When SnSi3Ge4 (I212121) is calculated with PBE, the E_form is 0.1 eV per atom.
We ran PBE+U on Sr2InFeO5 (Ima2) and found that its E_form is -2.4 eV per atom.
We ran PBE+U on Eu3Ni3Sb4 (I-43d) and found that its E_form is -0.5 eV per atom.
When Mn2SbAs (P-6m2) is calculated with PBEsol (remark: doubtful: it includes the strain energy of another functional's geometry), the E_form is -0.1 eV per atom.
When alpha-Ta5Si3 (I4/mcm) is calculated with LDA (remark: doubtful: it includes the strain energy of another functional's geometry), the E_form is -0.6 eV per atom. In the lab, it shows a formation enthalpy of -76 kcal/mol (298 K).
When Mo4S4SeTe3 (P3m1) is calculated with SCAN (remark: doubtful: it includes the strain energy of another functional's geometry), the E_form is -0.6 eV per atom.
When Cd4SSeTe2 (R3m) is calculated with PET-OMat-S+D3(BJ) (machine-learned potential), the E_form is -0.5 eV per atom.
When ordered Ga0.5Al0.5N (P4/mmm) is calculated with PW91, the E_form is -0.6 eV per atom.